Simulation summary

Q: What does the bands' velocities (r²SCAN, with PBEsol's spin-orbit correction) give for YThSbAs (space group R3m, no. 160) (spin-orbit: if heavy)?
A: The ħω_p (r²SCAN) is 3.82 eV.

Task: estimate the HSE06, with r²SCAN's spin-orbit correction result for Ba3Bi2O6 (space group I4/mmm).
Answer: theoretical energy gap of the photodiode's absorbing layer 1.04 eV

Q: What does MPB, on r²SCAN+rVV10 with the gap of HSE06 give for ordered Zn6Ga0.5Al1.5Sb4Te5 (space group P2_12_12, no. 18)?
A: The min. pitch of two adjacent waveguides operating at 1550 nm is 1164 nm.

Q: What does r²SCAN+DMFT at 600 K with a fixed double counting, paramagnetic, with an assumed rate for phonons give for MnAu7 (space group Fm-3m, no. 225) (double counting: fixed, bands: r2scan, kelvin: 600)?
A: The ρ_DMFT(600 K) is 42 μΩ cm.

Q: What does HSE06 give for HgTe5 (space group P3_221, no. 154)?
A: The theoretical direct gap Eg^dir is 1.30 eV.

Q: What does the bands' velocities (r²SCAN, with PBEsol's spin-orbit correction) give for NaIn5Te6 (space group P-3m1, no. 164) (spin-orbit: if heavy)?
A: The r2SCAN plasma energy including any spin-orbit correction is 4.13 eV.

Q: What does r²SCAN+rVV10 give for Be2MnTe3 (space group Imm2)?
A: The K0 is 53 GPa.

Task: estimate the r2SCAN result for BaY2Si2O8 (space group P3).
Answer: mean atomic volume 14.9 Å^3/atom

Task: estimate the PBEsol result for CaCuZn4(20-21) surface (space group P-6m2, no. 187).
Answer: surface energy per unit area 1.17 J/m^2

Task: estimate the r2SCAN result for ScNb13N (space group P4/mmm).
Answer: total magnetic moment per atom 0.00 μB/atom

Task: estimate the r2SCAN result for CuSiTe2 (space group P3m1).
Answer: K0 59 GPa

Task: estimate the r2SCAN result for ScTiB4(011) surface (space group Pmmm, no. 47).
Answer: E_vac − EF 2.85 eV

Q: What does HSE06 give for Sr2Mg2Sb3 (space group C2/m, no. 12)?
A: The theoretical direct gap Eg^dir is 0.88 eV.

Q: What does perturbation theory (r²SCAN) give for CaBi2O6 (space group P-31m, no. 162)?
A: The clamped-ion permittivity ε∞ used for AMSET transport calculations is 4.3.

Task: estimate the r2SCAN result for Cs3GaSb2 (space group Immm, no. 71).
Answer: total magnetic moment per atom 0.00 μB/atom

Q: What does r²SCAN+rVV10 give for SrIr2Ge2 (space group I4/mmm, no. 139)?
A: The G is 77 GPa and the Young modulus is 187 GPa.

Task: estimate the r²SCAN+rVV10 result for Sr2CuSi (space group R3m, no. 160).
Answer: G 13 GPa and Young modulus 33 GPa

Task: estimate the r²SCAN+U result for V2Mo2O11 (space group R-3m, no. 166).
Answer: theoretical band gap 1.33 eV

Task: estimate the r2SCAN result for WRe(113) surface (space group P4/nmm, no. 129).
Answer: E_vac − EF 4.46 eV

Task: estimate the HSE06 with independent particles, at long wavelengths result for germanium selenide (space group P6_3mc, no. 186) (wavelength: 248).
Answer: independent-particle refractive index n(λ → ∞) from the HSE06 band structure 2.42 and Δn(ω→0) (IPA on HSE06 bands) 0.464
When GeSe (Pnma) is measured, the refractive index is 4.25 (at 589 nm).

Q: What does r²SCAN+rVV10 give for VReS4 (space group Pmma, no. 51)?
A: The G is 39 GPa and the Young modulus is 96 GPa.

Task: estimate the r²SCAN+DMFT at 600 K with no U on the anions and a fixed double counting, paramagnetic, from the conductivity under 0.5 eV result for Fe2Al3Te2 (space group P2/m) (double counting: fixed, bands: r2scan, kelvin: 600, wavelength: 5000).
Answer: plasma energy ħω_p from σ1(ω) below 0.5 eV in dynamical mean-field theory 2.36 eV

Task: estimate the r2SCAN result for Cu3VTeS3 (space group R3m).
Answer: K0 45 GPa

Q: What does HSE06 give for SiPF7 (space group R3m, no. 160)?
A: The theoretical direct gap Eg^dir is 7.68 eV.